{"formula": "elpasolite Rb2NaCrF6", "case": "(1 1 0) face, 11.9 Å thick film", "xc": "DFT (PBEsol)", "maximum spin magnetic moment on a single atom [μB]": 2.494}
{"formula": "Rb2NbCl4Br2", "sg": "I4/mmm", "xc": "DFT (PBEsol)", "bulk modulus B [GPa]": 14}
{"formula": "MgZrIrCo intermetallic", "sg": "F-43m", "case": "Ni_{Co} center, on 1 of 8 sublattice sites", "xc": "hybrid DFT (HSE06)", "remark": "doubtful: it includes the strain energy of another functional's geometry", "substitution energy E_sub [eV]": -5.12}
{"formula": "ScHf3Al8 intermetallic", "sg": "Cm", "case": "Tl_{Al} center (site 2 of 4), on 1 of 24 sublattice sites", "xc": "hybrid DFT (HSE06)", "substitution energy E_sub [eV]": 1.73}
{"formula": "SnGeSi2Se8", "sg": "C2", "case": "neutral Se vacancy (site 3 of 4), 48-atom cell, from the pure elements", "xc": "hybrid DFT (HSE06)", "formation energy [eV]": 1.68}
{"formula": "ordered Cd0.5Hg0.5Se0.25Te0.75", "sg": "Pmm2", "case": "Bi_{Te} center (site 1 of 2), on 1 of 12 sublattice sites", "xc": "DFT (LDA)", "remark": "doubtful: it includes the strain energy of another functional's geometry", "substitution energy E_sub [eV]": 1.29}
{"formula": "TiSnPt2Se8", "sg": "C2/m", "case": "neutral Sn interstitial, 24-atom cell", "xc": "hybrid DFT (HSE06)", "DOS within ~0.4 eV of EF [states/eV per atom]": 0.195}
{"formula": "barium gold gallium germanide Ba2Au3Ga4Ge", "sg": "C222", "xc": "DFT (PBEsol)", "DOS within ~0.4 eV of EF [states/eV per atom]": 0.492}
{"formula": "Cs2AlH3F2", "sg": "Amm2", "xc": "DFT (PBEsol)", "remark": "doubtful", "directionally averaged hole effective mass (harmonic mean) [m₀]": 2.784}
{"formula": "Tl2TeCl2Br4", "sg": "C2/m", "case": "(1 1 0) face, 11.9 Å thick film", "xc": "WC", "remark": "doubtful: it includes the strain energy of another functional's geometry", "surface energy [J m⁻²]": 0.01}
{"formula": "ScZrGa4 intermetallic", "sg": "F-43m", "case": "W_{Zr} center, on 1 of 4 sublattice sites", "xc": "DFT (PBEsol)", "substitution energy E_sub [eV]": 2.65}
{"formula": "barium magnesium germanide BaMgGe", "sg": "P213", "xc": "r²SCAN+D3(BJ)-ATM", "remark": "doubtful", "me* [m₀]": 0.63}